Simulation summary

Calculations on the C_Si substitutional defect near the SiO2-on-4H-SiC polar-face interfaces (model 3) (5.1 Å into the amorphous SiO2 from interface 1, the Si face, (0001), of 4H-SiC against SiO2, at a site bonded to 4 O) with TASK (remark: one site in one model; one charge is only metastable; the same calculation in HSE06 missed its lab check) yield a (0/-1) charge transition level above the VBM of 4H-SiC of 3.09 eV. Calculations on an interstitial H atom close to the interface between Al2O3 and 4H-SiC(0001) (2.4 Å into the amorphous Al2O3 from interface 2, the C face, (000-1), of 4H-SiC against Al2O3, bonded to 1 O at charge +1, bonded to 2 Al at charge -1) with TASK (remark: one site in one model; its depth differs with its charge; the same calculation in HSE06 missed its lab check) yield a (+1/-1) charge transition level above the VBM of 4H-SiC of 1.20 eV.